First-principles data

With DFT (r2SCAN), we obtain for Be$_{11}$SiB$_{2}$C$_{4}$ [P$\bar{4}$m2] a cell volume per atom of 7.3 Å^3/atom.
With hybrid DFT (HSE06), we obtain for RbAuI2 [P4/mbm] a total magnetic moment per atom of 0.00 μB per atom.
With r2SCAN+U, we obtain for Mn3F8 [C2] a mass density of 3.30 g/cc.
With an optimally tuned hybrid (PBE-based), we obtain for Hg$_{3}$(AsO$_{4}$)I [R3] a tuned fraction of short-range exact exchange of 29.7 % and a spatial spread of the Wannier orbital on which the hybrid functional is tuned of 2.75 Å².
With DFT (r2SCAN), we obtain for PdF$_{4}$ [I4/mmm] a maximum on-site magnetic moment of 0.40 Bohr magnetons, a magnetization of 0.16 T, a modulus of the electron spin polarization P(E$_{F}$) of 82 % and an energy gain of the FM state over the most stable alternative spin configuration of 18 meV per magnetic atom.
With r2SCAN+U, we obtain for Rb$_{2}$VCl$_{6}$ [I4/mmm] (remark: the magnetic order is undecided) a maximum on-site magnetic moment of 0.97 Bohr magnetons, a magnetization of 0.05 T and an energy gain of the FM state over the most stable alternative spin configuration of 0.0 meV per magnetic atom.
With hybrid DFT (HSE06), we obtain for cubic CsSnI$_{3}$ [Pm$\bar{3}$m] a theoretical band-gap energy of 0.66 eV.
Calculations on Fe$_{2}$MoO$_{6}$ [I4/mmm] with DFT (PBE) yield a theoretical minimum direct band gap of 0.90 eV.
Calculations on UTaN$_{2}$ [P6$_{3}$/mmc] with DFT (r2SCAN) yield a mass density of 15.00 g/cc, an energy above the convex hull of competing phases of 65 meV/atom, a crystal binding energy relative to isolated atoms of 7.17 eV/atom and a D(E$_{F}$) of 0.27 per eV per atom.
With r2SCAN+U, we obtain for Co2O3 [Fddd] a cell volume per atom of 9.2 Å^3/atom.
Calculations on GeAsTe [P$\bar{3}$m1] with r2SCAN+rVV10 yield a mass density of 5.93 g/cc, an energy above the convex hull of competing phases of 22 meV/atom, a crystal binding energy relative to isolated atoms of 3.24 eV/atom and a D(E$_{F}$) of 0.05 per eV per atom.
With DFT (r2SCAN), we obtain for LiCu$_{2}$F$_{6}$ [C2] a total magnetic moment per atom of 0.00 μB per atom.
Calculations on Hf$_{9}$Re$_{3}$PtSi [P6$_{3}$/mmc] with DFT (r2SCAN) yield a mass density of 14.62 g/cc, a crystal binding energy relative to isolated atoms of 6.97 eV/atom and a D(E$_{F}$) of 0.379 per eV per atom.
With r2SCAN+U+rVV10, we obtain for dittmarite-type KMnPO$_{4}$·H$_{2}$O a mass density of 3.05 g/cc and an energy above the convex hull of competing phases of -31 meV/atom.
Calculations on SrFe2As2 [I4/mmm] with r2SCAN+rVV10 yield a maximum on-site magnetic moment of 2.83 Bohr magnetons, a magnetization of 0.00 T, a modulus of the electron spin polarization P(E$_{F}$) of 0.0 % and an energy gain of the FM state over the most stable alternative spin configuration of -215 meV per magnetic atom. In the lab, SrFe2As2 (I4/mmm) shows an ordered moment of 0.94 μB (for Fe).
With DFT (r2SCAN), we obtain for NaF [R3m] an electronic part of the relative permittivity at the r²SCAN level of 1.81. Measurements on NaF (Fm-3m) find an electronic permittivity of 1.74.
Calculations on U$_{3}$CS [Cmcm] with DFT (r2SCAN) yield a total magnetic moment per atom of 0.00 μB per atom.
Calculations on LuSeF [I4/mmm] with DFT (r2SCAN) yield a mass density of 6.37 g/cc, an energy above the convex hull of competing phases of 45 meV/atom and a crystal binding energy relative to isolated atoms of 5.65 eV/atom.
Calculations on SrMnF$_{5}$ [C2/c] with r2SCAN+U yield a theoretical minimum direct band gap of 2.30 eV.
With DFT (PBE), we obtain for BaCo$_{2}$(AsO$_{4}$)$_{2}$ [P$\bar{1}$] a mass density of 5.00 g/cc, an energy above the convex hull of competing phases of 78 meV/atom and a crystal binding energy relative to isolated atoms of 4.73 eV/atom.
Calculations on ordered AgTe$_{0.5}$S$_{1.5}$ [P$\bar{1}$] with hybrid DFT (HSE06) yield a theoretical band-gap energy of 0.94 eV.
Calculations on CsBaCo2O6 [P4/nmm, tetragonal] with DFT (r2SCAN) yield an E$_{form}$ of -1.28 eV/atom.
With DFT (r2SCAN), we obtain for RbGaF$_{3}$ [Fm$\bar{3}$m] a cell volume per atom of 16.7 Å^3/atom.
Calculations on V4Os2BeSi [Pm] with DFT (r2SCAN) yield an E$_{form}$ of -0.45 eV/atom.